First-principles data

near-interfacial H_i defect in an a-Y2O3/a-SiO2 stack, host a-Y2O3, depth from interface 1: 3.8 Å, bonded neighbors: 1 O at q = +2, 3 Y at q = -1 / HSE06 (remark: one site in one model; the glass itself may hold the carrier; includes a wider rearrangement of the stack; a charge may be bound only by the small cell; its depth differs with its charge; this method missed its lab check) / (+2/+1) charge transition level above the VBM of amorphous Y2O3: 0.62 eV / depth of the (+2/+1) defect level below the conduction band edge of amorphous Y2O3: 4.54 eV / (+2/+1) charge transition level above the VBM of amorphous SiO2: 2.18 eV / depth of the (+2/+1) defect level below the conduction band edge of amorphous SiO2: 5.29 eV